Calculated properties

compound & case & method & remark & d_N-N (new bond, final state) [angstrom] \\
\hline
otherwise clean (10-10)-oriented InN surface & reaction NH2* + H* → NH* + H2(g) (elimination from an adsorbed fragment; the group's H leaves with the other site's H, and its N atom bonds to that site) at two bonded surface atoms (In-NH2 and N-H), slab model with a 1.61 nm² lateral cell & r2SCAN+rVV10 & the surface rearranged as it relaxed & 1.32 \\